Crystal & Symmetry & Theory & Debye temperature from elastic constants [K] \\
\hline
Na$_{4}$BaP$_{2}$ & R$\bar{3}$m, rhombohedral & WC & 296.5 \\